We ran PBEsol on HSE06 geometries on a vacancy–S defect pair (V_Ga–S_N) in wurtzite GaN (charge +1, spin 3/2, about C3v symmetry, nucleus: Ga with 4 N at 1.94 to 1.98 Å, 4.95 Å from the atom with the most spin) (remark: the ground state is unsure) and found that its ⁶⁹Ga nuclear quadrupole coupling eQV_zz/h is 7.57 MHz and its Voronoi atomic spin population ρ is 0.000 electrons.